Computed values

formula & system & method & remark & log10 of the rate coefficient for desorption of the gaseous product in s⁻¹ at 250 °C \\
\hline
amorphous SiO2 with 4.1 OH per nm² & reaction [C4H9O3P]H* + Ru(EtCp)(dmpd) → [C4H9O3P]Ru(EtCp)* + Hdmpd (Ru(EtCp)(dmpd) = (2,4-dimethylpentadienyl)(ethylcyclopentadienyl)ruthenium) at a full inhibitor layer of butylphosphonic acid (bound by BuPO3H2 + OH* → PC4H10O3* + H2O; 3.4 per nm²), 1.45 nm² cell, gas at 10 Pa & transition-state theory on ωB97M-V//r²SCAN+rVV10 & not checked against measurements; one patch of a glass that a learned potential made; the separated products may be too high; the slab has a lower form; with estimated vibrations & 5.8 \\